First-principles data

formula, system, method, lowest Wiberg bond order from Ru to ammonia, highest Wiberg bond order from Ru to ammonia, Wiberg bond order from Ru to water
aqueous [Ru(NH3)6(H2O)]⁴⁺, "capped trigonal prismatic, singlet", ωB97M-V/SMD//B3LYP-D4 with no outer waters, 0.44, 0.59, 0.35